First-principles data

Q: What does RPBE give for Co2 cluster adsorbed on clean IrO$_{2}$(110) (unreacted on the surface) (remark: the same calculation in r2SCAN+rVV10 missed its lab check; the thin slab distorts)?
A: The energy of the heaped or upright form less the flat-lying form is 1.87 eV.

Task: estimate the ωB97M-V/SMD//B3LYP-D4 result for the aqueous cleavage of the Si-O bond of Si(OSiH3)2F-OSiH3 (a cluster model of SiO2) by H3PO4 with H3O⁺ (3 further explicit waters, etchant at 1 mol/L, its parts already together, associative path) (remark: this method missed its lab check).
Answer: Gibbs energy barrier at 25 °C (largest rise from the reactants or any minimum reached first) 69.0 kJ/mol and log10 of the Eyring rate per bond in s⁻¹ (25 °C, 1 mol/L of preassociated etchant) 0.7